Simulation summary

Q: What does rev-vdW-DF2 give for a nanosheet of NbS2 (two monolayers in the same orientation, sulfur above sulfur)?
A: The density of states within about 0.2 eV of the Fermi level is 0.889 states/eV per atom and the binding energy of the two layers is 0.276 J/m².

Task: estimate the rev-vdW-DF2 result for a nanosheet of NbSe2.
Answer: density of states within about 0.2 eV of the Fermi level 0.923 states/eV per atom